DFT results

We ran r2SCAN+D3(BJ) on a neutral Ti-on-Hf antisite (site 1 of 4) in Hf4TiS2Se8 (P3m1) (45-atom cell) (remark: doubtful) and found that its mean density of states in a window of roughly ±0.4 eV centred on EF is 0.096 states/eV per atom.

When the neutral point defect Vac_{Si} (site 2 of 4) in ordered Zr0.5Ti0.5Si2 (Amm2) (30-site supercell) is calculated with PBEsol, the mean density of states in a window of roughly ±0.4 eV centred on EF is 0.295 states/eV per atom.

We ran PBEsol on Si4GeC3 (Cm) and found that its mean density of states in a window of roughly ±0.4 eV centred on EF is 0.138 states/eV per atom and its alloy formation enthalpy from the P63mc parent compounds SiGe and SiC is 374.7 meV atom⁻¹.

We ran r2SCAN on RuCoPd2Si8 (R-3m) and found that its mean density of states in a window of roughly ±0.4 eV centred on EF is 0.267 states/eV per atom.

When the point defect Pd_{Pt} in RuPt (P4/mmm) (-1.6% equibiaxial strain parallel to (001), Pd doping level 25%) is calculated with r2SCAN, the mean density of states in a window of roughly ±0.4 eV centred on EF is 1.317 states/eV per atom.

We ran PBEsol on ordered LaPdPtGa1.5Al1.5 (P-3m1) and found that its mean density of states in a window of roughly ±0.4 eV centred on EF is 0.425 states/eV per atom and its alloy formation enthalpy from the P6/mmm parent compounds La2Pd4Ga3Al3 and La2Pt4Ga3Al3 is -4.917 meV atom⁻¹.

We ran PBE on RuNi3Si8 (Cmmm) and found that its mean density of states in a window of roughly ±0.4 eV centred on EF is 0.252 states/eV per atom.

We ran LDA on Ta2Ti2P3N (I4/mmm) and found that its mean density of states in a window of roughly ±0.4 eV centred on EF is 0.689 states/eV per atom.

When the neutral point defect Vac_{Ti} (next to 2 C and 4 N) in Ti5CN4 (C2/m) (30-site supercell) is calculated with LDA, the mean density of states in a window of roughly ±0.4 eV centred on EF is 0.304 states/eV per atom.

We ran r2SCAN+rVV10 on Mo3ReS4Se4 (Pm) and found that its mean density of states in a window of roughly ±0.4 eV centred on EF is 0.231 states/eV per atom.

When the neutral point defect Vac_{Ta} in TiTaC (Imma) (24-site supercell) is calculated with r2SCAN, the mean density of states in a window of roughly ±0.4 eV centred on EF is 0.567 states/eV per atom.

When Au substituting for Pd in Pd2Al3 (C2/m) (under -1.5% of biaxial strain in the (11-20) plane, 1 in 12) is calculated with PBEsol, the mean density of states in a window of roughly ±0.4 eV centred on EF is 0.238 states/eV per atom.

We ran optB88-vdW on the neutral point defect Vac_{Nb} in NbMoS4 (Pmma) (24-site supercell) and found that its mean density of states in a window of roughly ±0.4 eV centred on EF is 0.567 states/eV per atom.

When a neutral Hf vacancy in Hf2CN (R-3m) (28-atom cell) is calculated with PBE, the mean density of states in a window of roughly ±0.4 eV centred on EF is 0.149 states/eV per atom.

We ran WC on hexagonal close-packed Mg and found that its mean density of states in a window of roughly ±0.4 eV centred on EF is 0.394 states/eV per atom.

We ran PBEsol on HfTiVN3 (P-3m1) and found that its mean density of states in a window of roughly ±0.4 eV centred on EF is 0.518 states/eV per atom.

We ran PBE on the point defect Zn_{Ni} in CoNi3Si8 (Pm-3m) (on 1 of 6 sublattice sites) and found that its mean density of states in a window of roughly ±0.4 eV centred on EF is 0.273 states/eV per atom.

We ran PBEsol on Sn substituting for W (next to 3 Ge and 7 Si) in W2Mo2Ge3Si5 (Amm2) (16.7% Sn) and found that its mean density of states in a window of roughly ±0.4 eV centred on EF is 0.289 states/eV per atom.

We ran MS2 on β-brass (CuZn) (Pm-3m) and found that its mean density of states in a window of roughly ±0.4 eV centred on EF is 0.240 states/eV per atom.

When Zn substituting for Si in fluorite-type CoSi2 (Fm-3m) (1 in 16) is calculated with PBEsol, the mean density of states in a window of roughly ±0.4 eV centred on EF is 0.424 states/eV per atom.

When TiV2TaSi4 (Pmm2) is calculated with r2SCAN, the mean density of states in a window of roughly ±0.4 eV centred on EF is 0.547 states/eV per atom.

We ran GFN1-xTB (tight binding) on the neutral point defect Vac_{O} (site 3 of 3) in NbTi3O8 (Cmmm) (24-site supercell) and found that its mean density of states in a window of roughly ±0.4 eV centred on EF is 0.661 states/eV per atom.

When the neutral point defect Ge_{C} in Si2CGe (Pmn21) (32-site supercell) is calculated with PBE, the mean density of states in a window of roughly ±0.4 eV centred on EF is 0.167 states/eV per atom.

We ran WC on TeSe (P4/mmm) and found that its mean density of states in a window of roughly ±0.4 eV centred on EF is 0.584 states/eV per atom.

We ran LDA on ordered InTe0.5Se0.5 (P4/mmm) and found that its mean density of states in a window of roughly ±0.4 eV centred on EF is 0.446 states/eV per atom.

We ran LDA on the neutral point defect Ge_{Sn} (next to 2 Ge and 2 Sn) in ordered Ge0.25Sn0.75 (P2/m) (32-site supercell) and found that its mean density of states in a window of roughly ±0.4 eV centred on EF is 0.138 states/eV per atom.

We ran PBEsol on a vanadium substitutional on Ti in ordered Hf0.75Ti0.25N (Pm-3m) (on 1 of 4 sublattice sites) and found that its mean density of states in a window of roughly ±0.4 eV centred on EF is 0.389 states/eV per atom.

We ran PBEsol on Hf3Ge2 (P4/mbm) and found that its mean density of states in a window of roughly ±0.4 eV centred on EF is 0.624 states/eV per atom.

When Mn3PtNi2Sb3 (P3m1) is calculated with PBEsol, the mean density of states in a window of roughly ±0.4 eV centred on EF is 0.293 states/eV per atom, the spin polarization ratio near the Fermi energy is 65.39 % and the highest spin moment of any atom is 3.601 μ_B.

When the point defect Se_{As} in pyrite-type PdAs2 (on 1 of 16 sublattice sites) is calculated with PBE, the mean density of states in a window of roughly ±0.4 eV centred on EF is 0.291 states/eV per atom.

We ran PBEsol on the neutral point defect Vac_{Ru} in RuIn2 (Fddd) (24-site supercell) and found that its mean density of states in a window of roughly ±0.4 eV centred on EF is 0.318 states/eV per atom.

When the point defect S_{B} in Fe2B (I4/mcm) (on 1 of 8 sublattice sites) is calculated with PBEsol, the mean density of states in a window of roughly ±0.4 eV centred on EF is 0.875 states/eV per atom, the spin polarization ratio near the Fermi energy is -12.76 %, the total spin moment per cell is 26.35 μ_B and the highest spin moment of any atom is 1.767 μ_B.